DFT results

DD-RSH-CAM predicts that the point defect In_Sb in α-Sb₂Te₃ has a nearest-neighbor In-Te distance (charge state 0) of 2.96 Å and a distance of the In atom from the lattice site, charge 0 of 0.03 Å.